DFT results

formula; space group; case; method; calculated band gap [eV]
tetragonal Al2CS; P-4m2, #115; applied [001]–[110] shear of +6.75%; r2SCAN; 0.6
rhombohedral RaAl2Br6; R3, #146; -; r2SCAN+D3(BJ); 3.8
Cs2TlInTe2; Pm; -; DD-r2SCANH; 2.0
orthorhombic Ta3W6NbNi2; Immm, #71; -; rVV10; 0.0
monoclinic PbZn3SSe3; Cm, #8; with the lattice vectors of HgZn3SSe3; LDA; 0.5
monoclinic RbKO2; C2/c, #15; -; HSE06; 3.7
monoclinic NaTlSe2S; Cm, #8; -; M06-HF; 5.8
rhombohedral CdGa4P4Te; R3m, #160; -; HSE06; 0.7